Simulation summary

Q: What does r2SCAN give for Sr$_2$Rh$_5$B$_4$ (space group Fmmm)?
A: The mean on site force constant (Sr) is 95 N/m, the mean on site force constant (Rh) is 220 N/m and the mean on site force constant (B) is 145 N/m.

Q: What does r2SCAN give for SrHfO$_3$ (space group R$\bar{3}$)?
A: The mean on site force constant (Sr) is 128 N/m, the mean on site force constant (Hf) is 395 N/m and the mean on site force constant (O) is 187 N/m.

Task: estimate the r2SCAN+rVV10 result for ThSe$_3$ (space group P2$_1$/m).
Answer: mean on site force constant (Th) 189 N/m and mean on site force constant (Se) 109 N/m

Q: What does r2SCAN give for NaCl-type CeN?
A: The mean on site force constant (Ce) is 165 N/m and the mean on site force constant (N) is 70 N/m.

Q: What does r2SCAN+rVV10 give for TlRe$_3$Se$_4$Cl$_2$ (space group P$\bar{1}$)?
A: The mean on site force constant (Tl) is 20 N/m, the mean on site force constant (Re) is 511 N/m, the mean on site force constant (Se) is 172 N/m and the mean on site force constant (Cl) is 79 N/m.

Q: What does r2SCAN give for ordered inverse spinel MgGa$_2$O$_4$ (space group P4$_1$22)?
A: The mean on site force constant (Mg) is 212 N/m, the mean on site force constant (Ga) is 312 N/m and the mean on site force constant (O) is 243 N/m.

Q: What does r2SCAN+U give for CuCo2(PO4)2 (space group P-1)?
A: The mean on site force constant (Cu) is 222 N/m, the mean on site force constant (Co) is 174 N/m, the mean on site force constant (P) is 978 N/m and the mean on site force constant (O) is 345 N/m.

Q: What does r2SCAN+rVV10 give for ZnBeTe$_2$ (space group Pmc2$_1$)?
A: The mean on site force constant (Zn) is 96 N/m, the mean on site force constant (Be) is 97 N/m and the mean on site force constant (Te) is 135 N/m.

Q: What does r2SCAN give for EuCuSb (space group P6$_3$/mmc)?
A: The mean on site force constant (Eu) is 64 N/m, the mean on site force constant (Cu) is 71 N/m and the mean on site force constant (Sb) is 119 N/m.

Q: What does r2SCAN give for Ba2Zn2SbAsF2 (space group P4mm)?
A: The mean on site force constant (Ba) is 88 N/m, the mean on site force constant (Zn) is 60 N/m, the mean on site force constant (Sb) is 104 N/m, the mean on site force constant (As) is 83 N/m and the mean on site force constant (F) is 57 N/m.

Q: What does r2SCAN give for Na$_2$S$_5$ (space group Pnma)?
A: The mean on site force constant (Na) is 30 N/m and the mean on site force constant (S) is 137 N/m.

Q: What does r2SCAN give for half-Heusler YAuSn (space group F$\bar{4}$3m)?
A: The mean on site force constant (Y) is 131 N/m, the mean on site force constant (Au) is 110 N/m and the mean on site force constant (Sn) is 111 N/m.

Task: estimate the r2SCAN result for CuMgVO$_4$ (space group Cmcm).
Answer: mean on site force constant (Cu) 71 N/m, mean on site force constant (Mg) 133 N/m, mean on site force constant (V) 697 N/m and mean on site force constant (O) 231 N/m

Q: What does r2SCAN+rVV10 give for HfGeS$_3$ (space group Pnma)?
A: The mean on site force constant (Hf) is 189 N/m, the mean on site force constant (Ge) is 100 N/m and the mean on site force constant (S) is 133 N/m.

Task: estimate the r2SCAN result for Gd$_3$SbO$_3$ (space group C2/m).
Answer: mean on site force constant (Gd) 173 N/m, mean on site force constant (Sb) 89 N/m and mean on site force constant (O) 137 N/m

Q: What does r2SCAN+rVV10 give for AgInGeS4 (space group I-4)?
A: The mean on site force constant (Ag) is 51 N/m, the mean on site force constant (In) is 160 N/m, the mean on site force constant (Ge) is 258 N/m and the mean on site force constant (S) is 144 N/m.